Computed values

α-Al2O3(1-102) (initially bare) at a coverage of 8.2 HF/nm², 1.22 nm² cell by r2SCAN+rVV10 (remark: from a provisional projection) -> average O-Al back-bond ICOHP before surface modification (bonds that stay intact, surface O that receives 1 added H) -5.51 eV, post-modification mean ICOHP of surviving back bonds to Al at surface O bonded to 1 added H -4.12 eV